{"formula": "ZrV2", "sg": "I41/amd", "xc": "r2SCAN", "current spin polarisation (positive for majority spin) [%]": 0.00, "lowest plasma frequency ω_p along any direction [eV]": 1.10, "maximum directional plasma frequency ω_p,max [eV]": 1.77, "ρ_0λ [10⁻¹⁶ Ω m²]": 37.5, "(ρλ)_min (best transport axis) [10⁻¹⁶ Ω m²]": 24.2, "worst-axis ρλ product [10⁻¹⁶ Ω m²]": 51.8}
{"formula": "yttrium bismuth telluride Y6Bi5Te7", "sg": "Pmm2", "xc": "r²SCAN+rVV10", "current spin polarisation (positive for majority spin) [%]": 0.00, "rms group velocity of electrons at the Fermi energy [10⁵ m/s]": 14.26, "lowest plasma frequency ω_p along any direction [eV]": 0.79, "ρ_0λ [10⁻¹⁶ Ω m²]": 30.3, "(ρλ)_min (best transport axis) [10⁻¹⁶ Ω m²]": 20.2, "worst-axis ρλ product [10⁻¹⁶ Ω m²]": 962.6}